DFT (r2SCAN) predicts that Fe₄STe₃ (space group Pmm2) has an electronic DOS in a window of about ±0.2 eV centered on the Fermi energy of 0.647 states/eV per atom, a spin polarization near EF of 16.42 % and a largest local spin magnetic moment μ_spin of 2.612 μB.
DFT (r2SCAN) predicts that Hf3C2N (space group C2/m) (+2.25% biaxial strain in the (010) plane, other dimensions held) has a calculated electronic band gap of 0.0 eV.
mBJ gives CuGaO₈W₂ (space group P2) a calculated direct band gap of 0.615 eV.
DFT-PBE gives Mg2SiGeO6 (space group R3) a V/N of 10 Å3/atom.
MACE-MPA-0+D3(BJ) (machine-learned potential) predicts that AlO₆Sc₃ (space group Cm) has a lowest zone-center optical phonon frequency (negative if imaginary) of 104.4 1/cm.
GFN1-xTB (tight binding) gives NbSe₄W (space group P6̄m2) ((0001) in-plane biaxial strain of -3.6%) (remark: without LO-TO splitting) a highest phonon wavenumber at q = 0 (without LO–TO splitting) of 308 1/cm.
DFT-PBEsol gives B2NP (space group R3m) (-2.4% biaxial strain in the (0001) plane) a strain energy of 16.90 meV atom⁻¹ and a mean in-plane normal stress in the tension-positive convention of -13.03 GPa.
r2SCAN+rVV10 predicts that SeTe₃W₂ (space group P3̄m1) (P3̄m1 ordering, 5% unlike pairs) has a V/N of 24 Å3/atom.
DFT (LDA) predicts that SnGeSe4 (space group P-3m1) (-1.2% uniaxial strain along [0001]) has a V/N of 23 Å3/atom.
MACE-MPA-0 (machine-learned potential) predicts that GeO₄Si (space group Cmmm) (remark: without LO-TO splitting) has a highest phonon wavenumber at q = 0 (without LO–TO splitting) of 859 1/cm.
DFT-PBEsol predicts that MgO₃Zn₂ (space group P3m1) (at 16 GPa) has an a-axis lattice constant of 3.133 Å, a c of 7.607 Å, a density of 5.214 g/cm³, a mean nearest-neighbour distance of 1.910 Å, a shortest center-to-vertex distance in the Mg coordination polyhedron of 1.900 Å and a distance from magnesium to the furthest atom in its first coordination sphere of 1.909 Å.
EAM (force field) gives Co₃Fe₄Ni (space group I4/mmm) ((100) in-plane biaxial strain of -2.4%) a strain energy of 15.05 meV atom⁻¹ and a mean in-plane normal stress in the tension-positive convention of -9.321 GPa.